Simulation summary

Calculations on monoclinic La4NNi2 [C2/m, monoclinic] with r²SCAN yield an interband ε2 at 3 eV of 11 and an interband ε2 at 5 eV of 6.6. Calculations on BaTbAgTe3 [Cmcm] with r2SCAN+rVV10 yield an Ag–Te nearest-neighbor distance of 2.78 Å, a Tb–Te nearest-neighbor distance of 3.10 Å and a Ba–Te nearest-neighbor distance of 3.46 Å. With r²SCAN, we obtain for monoclinic La2Sc3Sn4 [P21/c, monoclinic] a density of electronic states at εF of 0.60 per eV per atom. Calculations on BaPtGa3 [I4mm] with r²SCAN yield an elastic stiffness constant C11 of 110 GPa, an elastic stiffness constant C12 of 36.6 GPa, an elastic stiffness constant C13 of 59.0 GPa, an elastic stiffness constant C33 of 117 GPa, an elastic stiffness constant C44 of 39.0 GPa and an elastic stiffness constant C66 of 25.8 GPa.